According to r2SCAN+rVV10, C₈H₁₆CdCl₄N₆O₂ in P1̄, #2 has a calculated band gap of 4.0 eV.
According to hybrid DFT (HSE06), Na2MnInS4 in P2/m has a calculated band gap of 0.0 eV.
According to hybrid DFT (HSE06), NpGdO₅ in C2/c, #15 has a calculated band gap of 3.0 eV.
At the hybrid DFT (HSE06) level, MnS5F in P1 shows a calculated band gap of 0.2 eV.
At the r2SCAN+rVV10 level, PuZn₂KCl₈ in R3̄, #148 shows a calculated band gap of 1.1 eV.
According to hybrid DFT (HSE06), Pu₄Cl₅F₄ in I4/m, #87 has a calculated band gap of 0.0 eV.
According to hybrid DFT (HSE06), VY₃O₆ in Cmc2₁, #36 has a calculated band gap of 3.2 eV.
At the hybrid DFT (HSE06) level, PuSF in P4/nmm, #129 shows a calculated band gap of 0.4 eV.
According to hybrid DFT (HSE06), Tl₆O₂Se in P31m, #157 has a calculated band gap of 0.9 eV.
At the hybrid DFT (HSE06) level, VCuO₄ in Imma, #74 shows a calculated band gap of 1.9 eV.
According to hybrid DFT (HSE06), C₈H₁₈F₆O₆P₂S₂ in R3̄m, #166 has a calculated band gap of 6.8 eV.
According to hybrid DFT (HSE06), AlMoP in I4mm, #107 has a calculated band gap of 0.0 eV.
At the hybrid DFT (HSE06) level, InNiAg₂F₈ in P2/m, #10 shows a calculated band gap of 0.3 eV.
At the hybrid DFT (HSE06) level, CuBiCsCl₆ in C2, #5 shows a calculated band gap of 2.5 eV.
According to hybrid DFT (HSE06), Sc(SO4)(OH) in C2/c has a calculated band gap of 6.7 eV.
At the DFT (r2SCAN) level, W₂AcNaO₈ in I4̄, #82 shows a calculated band gap of 4.9 eV.